Simulation summary

r2SCAN+rVV10 predicts that a neutral vacancy on the Pd sublattice (V_Pd) (site 2 of 2) in Pd3PtSe8 [No. 12] (cell size N_atoms = 36) (remark: doubtful: the cell, or its vacuum, may be too small for this result) has a mean radial displacement of the defect's first coordination shell (positive outward) of 0.133 Å and a maximum atomic displacement in the host lattice of 0.379 Å.

r2SCAN+SOC gives a neutral Hf antisite on the Pd site (Hf_Pd) (site 1 of 4) in Sn2Pd9Hf [No. 123] (cell size N_atoms = 24) a mean density of states in a window of roughly ±0.4 eV centred on EF of 0.424 states/eV per atom.

r²SCAN gives a Si atom occupying a Ga lattice site (Si_Ga) in GaRh2CaGe [No. 107] (1 out of 5) an energy of substitution of -0.71 eV.

PBEsol predicts that Si3CN4 [No. 6] has a calculated Eg of 0.78 eV.

PBEsol gives a Zr atom occupying a Hg lattice site (Zr_Hg) in β-mercury sulfide [No. 216] (Zr doping level: 12.5%) (remark: doubtful) a net spin magnetic moment per cell of 0.186 μ_B and a maximum site-projected spin moment of 0.065 μ_B.

HSE06 gives Ti substituting for Y in YPtPdIn [P63mc] (1 in 8) a mean density of states in a window of roughly ±0.4 eV centred on EF of 0.483 states/eV per atom.

HSE06 predicts that a (110)-oriented surface of CoIr2Ru [No. 123] (3.8 Å thick film) (remark: doubtful: the cells may be in different spin or electronic states, so their differences needn't come from the stated change) has a magnetic moment per atom of 1.12 μ_B/atom.

r²SCAN predicts that Ni8PtFe6Mn [No. 107] has a mean density of states in a window of roughly ±0.4 eV centred on EF of 0.639 states/eV per atom, a spin polarization P close to the Fermi level of -59.52 % and a maximum site-projected spin moment of 3.566 μ_B.

rMS-RPBEl gives Bi2Fe [No. 140] a mean density of states in a window of roughly ±0.4 eV centred on EF of 0.677 states/eV per atom, a spin polarization P close to the Fermi level of -46.38 % and a maximum site-projected spin moment of 2.640 μ_B.

HSE06 gives Ir2CoFe13 [No. 123] a mean density of states in a window of roughly ±0.4 eV centred on EF of 0.390 states/eV per atom, a spin polarization P close to the Fermi level of -47.85 %, a maximum site-projected spin moment of 3.209 μ_B and a formation energy referenced to the P4/mmm phases of Fe13Ir3 and Fe13Co3 of 2.375 meV per atom.

PBEsol predicts that the (100) surface of Ti3Se [I-4] (10.1 Å film) has a mean density of states in a window of roughly ±0.2 eV centred on EF of 1.149 states/eV per atom.

optB88-vdW gives a (010)-oriented surface of ZrHf2Sc3N6 [No. 12] (14.3 Å thick film) a work function of 3.05 eV.

MGGAC predicts that Mo2MnCr2Fe [C2/m] has a mean density of states in a window of roughly ±0.4 eV centred on EF of 1.174 states/eV per atom.

PBEsol gives Pt9Ti2Zr [No. 123] (remark: doubtful: the average over energy may be far from the value at the Fermi level itself, and can even change the other way) a mean density of states in a window of roughly ±0.4 eV centred on EF of 0.564 states/eV per atom.

r²SCAN gives Fe4VTi3 [No. 123] (remark: doubtful) a mean density of states in a window of roughly ±0.4 eV centred on EF of 0.645 states/eV per atom, a spin polarization P close to the Fermi level of -1.00 % and a maximum site-projected spin moment of 2.296 μ_B.

PBEsol gives a neutral Br vacancy (site 1 of 2) in FrNbOBr4 [C2] (35-atom cell) a net spin magnetic moment per cell of 1 μ_B.

HISS predicts that Ag7Au2 [C2/m] has a mean density of states in a window of roughly ±0.4 eV centred on EF of 0.208 states/eV per atom.

OFR2 gives a neutral As antisite on the Al site (As_Al) (next to 1 As and 3 Sb) in ordered In0.5Al0.5As0.25Sb0.75 [No. 6] (cell size N_atoms = 32) a calculated energy gap between occupied and unoccupied states of 0.057 eV.

r²SCAN gives the (11-20) surface of KMnVF6 [P312] (10.9 Å film) a maximum site-projected spin moment of 4.400 μ_B.

r²SCAN predicts that Sb substituting for Te in CuHg2GaTe4 [I-42m] (1 in 16) has an energy of substitution of 0.78 eV.

PET-OMat-S (machine-learned potential) gives TlNb5 [No. 65] a K0 of 155 GPa.

r²SCAN predicts that a neutral vacancy on the Ce sublattice (V_Ce) in NaCl-type cerium nitride (cell size N_atoms = 32) has a mean density of states in a window of roughly ±0.4 eV centred on EF of 0.807 states/eV per atom, a spin polarization P close to the Fermi level of 54.96 % and a maximum site-projected spin moment of 0.662 μ_B.

r2SCAN+SOC gives a neutral Ga antisite on the Al site (Ga_Al) in Al2GaZr [No. 139] (36-site supercell, all Δμ = 0 relative to the elemental phases) (remark: doubtful: it includes the strain energy of another functional's geometry) an E_form of -0.01 eV.

MS-PBEl gives a neutral vacancy on the Pd sublattice (V_Pd) in AuPd2 [No. 139] (27-atom supercell, Pd-rich conditions) (remark: doubtful: it includes the strain energy of another functional's geometry) an E_form of 1.28 eV.